First-principles data

Q: What does PBE+D3(BJ) give for a sheet of TiSSe (space group P3m1) (4 layers)?
A: The average nearest-neighbor distance is 2.451 angstrom, the thickness d from the bottommost to the topmost atom is 20.32 angstrom and the mean interlayer distance is 5.772 angstrom.

Task: estimate the HSE06@PBE result for lithium tetrathiophosphate(100) (space group I4̄2m, #121) (5.6 Å thick layer).
Answer: calculated bandgap energy 3.81 eV

Task: estimate the PBEsol result for ordered ZnSe₀.₅Te₀.₅(112̄0) (space group P3m1, #156) (4.1 Å thick layer).
Answer: average nearest-neighbor distance 2.419 angstrom, geometric slab thickness excluding atomic radii 2.756 angstrom and shortest interatomic distance 2.369 angstrom

Q: What does PBE give for magnesium metasilicate (space group R32, #155) (remark: doubtful)?
A: The hole conductivity effective mass (directional harmonic mean) is 2.662 m0.

Task: estimate the mBJ result for a neutral S vacancy in antifluorite Li2S (space group Fm-3m) (48-atom cell).
Answer: calculated largest gap near EF 2.461 eV and calculated ε(lowest unoccupied) − ε(highest occupied) 2.239 eV

Task: estimate the PBE result for a neutral tantalum vacancy defect in ordered Ta₀.₅Nb₀.₅C (space group P3m1, #156) (36-site supercell, all Δμ = 0 relative to the elemental phases) (remark: doubtful: it includes the strain energy of another functional's geometry).
Answer: E_f 4.04 eV

Q: What does PBEsol give for diiron arsenide(001) (space group P4/nmm, #129) (11.5 Å thick layer)?
A: The net magnetization is 1.11 μB/atom.

Task: estimate the PBE0@PBE result for a nanosheet of indium gallium selenide InGa₅Se₆ (remark: doubtful).
Answer: E_vac − E_CBM 3.17 eV

Task: estimate the LDA result for Zr₃SSe₅ (space group Cm, #8) (remark: doubtful: it includes the strain energy of another functional's geometry).
Answer: E_form -1.41 eV atom⁻¹

Q: What does PBE give for a nanosheet of ordered Cd₀.₅Zn₀.₅Cl₂?
A: The lattice parameter a is 3.734 angstrom, the b is 6.510 angstrom, the average nearest-neighbor distance is 2.525 angstrom, the thickness d from the bottommost to the topmost atom is 2.848 angstrom and the average nearest-neighbor distance around Zn (CN = 6) is 2.512 angstrom.

Q: What does PBE+D3(BJ) give for zincblende cadmium monoxide(110) (10.9 Å thick layer) (remark: doubtful: it includes the strain energy of another functional's geometry)?
A: The E_surf is 0.92 J m⁻².
As measured, CdO (Fm-3m) has a mean surface energy of 0.5 J/m² (rough surface enthalpy from heat of dissolution of powder, heat of solution calorimetry).

Q: What does PBEsol give for an aluminum atom occupying a zinc lattice site in kesterite CZGeSe (1-in-4 replacement)?
A: The substitutional energy is 0.02 eV.

Task: estimate the LDA result for a carbon atom occupying an arsenic lattice site in ordered AlP₀.₇₅As₀.₂₅ (space group Amm2, #38) ((001)-oriented, in-plane biaxial strain of -1.2%, 1 of 4 sites doped).
Answer: substitutional energy 1.96 eV

Q: What does r2SCAN give for ordered Si₀.₅Ge₀.₅(112̄0) (space group P6̄m2, #187) (9.8 Å film with H-terminated surfaces)?
A: The VBM depth below vacuum is 4.73 eV.

Task: estimate the LDA result for FeB-type titanium monosilicide(010) (7.3 Å thick layer) (remark: doubtful: it includes the strain energy of another functional's geometry).
Answer: E_surf 2.26 J m⁻²

Task: estimate the PBE result for ordered NbAs₀.₅P₀.₅(010) (space group Pc, #7) (4.8 Å thick layer).
Answer: workfunction 4.78 eV

Task: estimate the r2SCAN result for actinium oxybromide (space group P4/nmm, #129).
Answer: average high-frequency dielectric constant 4.063, n∞ (orientational average) 2.016 and birefringence Δn (ne − no) -0.039

Q: What does rev-vdW-DF2 give for neutral hydrogen in an interstitial position in ordered W₀.₅Mo₀.₅Te₂ (space group P2₁/m, #11) (24-site supercell, all Δμ = 0 relative to the elemental phases) (remark: doubtful: it includes the strain energy of another functional's geometry)?
A: The E_f is 0.65 eV.

Q: What does HSE06@PBE give for a nanosheet of monoclinic indium(II) selenide (layer count 2)?
A: The calculated lowest direct bandgap is 2.300 eV.
Experimentally, bulk InSe (rhombohedral, R3m) has a smallest direct gap of 1.35 eV.

Q: What does PBE give for Zn4Se2STe (space group Pmm2)?
A: The me* is 0.10 m0.

Task: estimate the AM05 result for the (100) surface of WP2 (space group C2/m) (14.8 Å film) (remark: doubtful: it includes the strain energy of another functional's geometry).
Answer: E_surf 1.80 J m⁻²

Q: What does PBEsol give for the (100) surface of zirconium titanium niobium nitride Zr₂Ti₂NbN₅ (space group C2/m, #12) (17.9 Å thick layer)?
A: The D(E) averaged from about 0.2 eV below to about 0.2 eV above EF is 0.392 states/eV per atom.

Q: What does PBEsol give for a nanosheet of cadmium mercury chloride Cd₂HgCl₆?
A: The calculated largest gap near EF is 2.855 eV and the calculated ε(lowest unoccupied) − ε(highest occupied) is 2.855 eV.

Q: What does PBE give for WGeSi(110) (space group I4mm, #107) (13.9 Å thick layer)?
A: The E_surf is 1.96 J m⁻².